{"compound": "MgZn3Se3Te", "space_group": "P3m1", "system": "(11-20) surface, 4.1 Å film", "method": "HSE06 hybrid DFT", "E_vac − E_VBM [eV]": 6.56}
{"compound": "Al3PtY4", "space_group": "Pmm2, No. 25", "system": "V_Y⁰ center (next to 6 Al and 1 Pt), 32-atom supercell", "method": "GGA-PBEsol", "near-Fermi-level density of states (DOS, window half-width ≈ 0.4 eV) [states/eV per atom]": 0.864}
{"compound": "CrPS3Te", "space_group": "C2/m", "system": "sheet, 2 layers", "method": "mTASK", "net magnetization [μB per atom]": 0.50}
{"compound": "Zn3HgBeTe5(100) surface", "space_group": "Imm2, No. 44", "system": "4.3 Å thick film", "method": "GGA-PBEsol", "surface energy σ [J m⁻²]": 0.26}
{"compound": "SnPbS2", "space_group": "C2/m, No. 12", "system": "Pb_S⁰ center (site 4 of 4), 48-atom supercell", "method": "HSE06 hybrid DFT", "remark": "doubtful: the cells may differ in a second way, such as a distortion that only some of them made, so their differences needn't come from the stated change", "computed energy separation between the highest filled and lowest empty states [eV]": 0.000}
{"compound": "CaY2Cu6", "space_group": "P6/mmm", "system": "(10-10) surface, 18.8 Å film", "method": "r2SCAN+SOC", "remark": "doubtful: it includes the strain energy of another functional's geometry", "surface energy σ [J m⁻²]": 1.39}
{"compound": "V2TaN(001) surface", "space_group": "C2/m, No. 12", "system": "11.3 Å thick film", "method": "AM05", "remark": "doubtful: it includes the strain energy of another functional's geometry", "surface energy σ [J m⁻²]": 3.99}
{"compound": "ScLuY2O6", "space_group": "P21/c, No. 14", "method": "GGA-PBEsol", "remark": "without LO-TO splitting", "maximum zone-center phonon frequency (no LO-TO splitting) [cm-1]": 660}
{"compound": "Al5InP2As4", "space_group": "P1, No. 1", "system": "Si_As center (site 1 of 4), 1 of 8 replaced", "method": "r2SCAN meta-GGA", "cell length a [Å]": 3.971, "lattice constant b [Å]": 6.643, "c [Å]": 10.62, "doped-site bond distance d_avg, averaged over the 4 nearest neighbours [Å]": 2.446, "ΔV/V (per-atom volumes) [%]": 0.162}
{"compound": "ordered Ga0.625Al0.375As", "space_group": "R3m, No. 160", "system": "Pb_Al center (site 2 of 3), 1 of 9 replaced", "method": "WC", "remark": "doubtful", "net spin magnetisation per cell [μ_B]": 0.359, "largest local magnetic moment (spin contribution) [μ_B]": 0.060}
{"compound": "ordered Hf0.8Ti0.2Se2", "space_group": "P-3m1, No. 164", "system": "V_Se⁰ center (site 1 of 5), supercell size: 45 atoms, reference: pure elements", "method": "PET-MAD-S 1.6+D3(BJ) (machine-learned potential)", "E_form [eV]": 3.79}
{"compound": "PdNb2Si2", "space_group": "P4/mbm, No. 127", "method": "PET-MAD-S 1.6 (machine-learned potential)", "elastic stiffness coefficient c44 [GPa]": 113.4, "Voigt-Reuss-Hill Poisson ratio ν_VRH": 0.308, "speed of sound (longitudinal, polycrystalline) [km s⁻¹]": 6.447, "shear sound speed (polycrystalline) [km s⁻¹]": 3.394, "ΘD (elastic) [K]": 455.9}
{"compound": "Pd9AgBi2", "space_group": "P4/mmm", "system": "neutral O interstitial, 24-atom cell, from the pure elements", "method": "SevenNet-l3i5 (machine-learned potential)", "E_form [eV]": 0.47}
{"compound": "CaLaPd4Ge2", "space_group": "P-6m2", "system": "(11-20) surface, 8.7 Å film", "method": "r2SCAN meta-GGA", "⟨dNN⟩ [Å]": 2.656, "distance between the top and bottom atomic planes of the slab [Å]": 6.598, "shortest interatomic distance d_min [Å]": 2.501}
{"compound": "ordered Hg0.6Zn0.4Se0.2Te0.8(010) surface", "space_group": "Imm2, No. 44", "system": "4.4 Å thick film", "method": "HISS", "E_vac − E_VBM [eV]": 5.66}
{"compound": "cobalt(III) selenide (Co2Se3)", "space_group": "R-3c, No. 167", "system": "(0001)-oriented surface, 5.2 Å thick film", "method": "r2SCAN meta-GGA", "near-Fermi-level density of states (DOS, window half-width ≈ 0.4 eV) [states/eV per atom]": 0.553, "spin polarization near EF [%]": -8.09, "largest local magnetic moment (spin contribution) [μ_B]": 2.192}